With rev-vdW-DF2, we obtain for the conversion of adsorbed Hf(NH<sub>2</sub>)Cl and adsorbed hydrogen into adsorbed Hf(NH<sub>2</sub>) and adsorbed HCl on Hf/N-terminated HfN(100) (remark: the saddle is only one stage's, and another may be higher; freeing the products takes more than this barrier; DFT didn't follow the whole path; a reactant or product has no intact minimum) a breaking Hf-Cl bond distance at the TS of 3.40 Å, a Cl···H distance in the TS geometry (bond making) of 1.33 Å, a rigid-slab imaginary frequency at the first-order saddle point, given as a positive number of 35 cm^-1, a net Bader charge of the adsorbate at the transition state of -0.04 e and a change in forward activation energy on including zero-point energy of 0.00 eV.